Calculated properties

Task: estimate the r²SCAN-D4//ωB97X-D3(BJ) result for cleavage of the AlCl–NiPr2 bond in gas-phase AlCl(NiPr2) (remark: not checked against measurements).
Answer: bond dissociation energy at 0 K 1.95 eV

Task: estimate the HSE06 on r²SCAN+rVV10 geometries result for Hf0.5Zr0.5O2 in the polar orthorhombic Pca2_1 structure with Y replacing 6.25% of the cations and O vacancies on 1.56% (compensating) and 3.12% (uncompensated) of the O sites (stress-free, one quasi-random Hf15Zr15Y2O61 cell, uniform polarization reversal with the polar and spacer layers swapping roles) (remark: an electronic state is unsure).
Answer: calculated energy band gap (at the transition state) 1.8 eV

Task: estimate the PBEsol result for interstitial F at the Σ5 (310)[001] symmetric tilt grain boundary in θ-CuAl2 (one solute atom per 0.91 nm²) (remark: not checked against measurements).
Answer: Rice-Wang change in work of separation per solute atom, solute left in its as-cleaved position (negative if embrittling) -1.47 eV

Q: What does ωB97X-D3(BJ) give for gaseous NF2 (name: nitrogen difluoride)?
A: The N–F interatomic distance (central atom to ligand) is 1.342 Å and the angle F-N-F is 103 degrees.

Q: What does HSE06 give for interstitial O near the interface of amorphous Al2O3 on amorphous InGaZnO4 (2.3 Å into the amorphous InGaZnO4 from interface 1, bonded to 2 O at charge +2, bonded to 2 Ga + 1 Zn at charge -2) (remark: one site in one model)?
A: The total spin magnetization in charge state +2 is 0.00 μ_B, the shortest bond length of the O atom, to O, charge state +2 is 1.415 Å and the IAO partial charge on O (charge state +2) is 0.01 e.

Q: What does ωB97M-V/SMD//B3LYP-D4 give for the second transition state in the aqueous oxidation of the Si-Si bond of Si(SiH3)2(OH)-SiH3 (a cluster model of silicon) by ClO⁻ (3 further explicit waters, etchant at 1 mol/L, multistep oxidation; at this point: Si-O forms, Si-Si breaks and O-Cl breaks)?
A: The WBI of the Si–Si bond to the leaving group is 0.80, the q_IAO(central Si) is 0.44 e, the q_IAO(leaving Si) is 0.57 e and the Wiberg index for the partially formed Si-O bond is 0.09.

Task: estimate the PBE0-D3(BJ)//ωB97X-D3(BJ) result for the reaction ReF6(g) + e⁻ → ReF5(g) + F⁻(g) (remark: not checked against measurements).
Answer: thermodynamic energy threshold E_thr at 0 K 0.69 eV

Q: What does r²SCAN+rVV10 give for BuNH2 adsorbed on α-cristobalite SiO2(101) with 2.4 OSiMe3 and 2.4 OH per nm² (coverage 0.61 per nm², intact) (remark: one of several forms of this termination)?
A: The d_min(H···N) for O-H···N hydrogen bonds donated by the surface is 1.56 Å.